DFT results

Hf3In (P63/mmc, No. 194) / TM / E_f: -0.2 eV atom⁻¹
TlHfSe2Cl (P21/m, No. 11) / WC (remark: doubtful: it includes the strain energy of another functional's geometry) / E_f: -1.2 eV atom⁻¹
Cu4Al3GaSe2Te6 (P1) / r²SCAN / E_f: -0.4 eV atom⁻¹
Ti3CuGa3 (C2/m, No. 12) / PET-OMat-S (machine-learned potential) / E_f: -0.4 eV atom⁻¹